Simulation summary

- B in an interstitial site of the Σ3 (112)[1-10] symmetric tilt boundary of CsCl-type RuAl, areal solute density 4.59 atoms/nm²: PBEsol + Landauer transport (remark: the same calculation in r2SCAN missed its lab check on pure metals' clean boundaries; may not be converged) solute contribution to the specific grain boundary resistance 0.854 fΩ m², Sharvin-corrected specific resistance 1.48 fΩ m², mean probability of electron backscattering at the interface 66.9 %, ballistic Landauer conductance per unit area 0.4531 ×10¹⁵ S/m²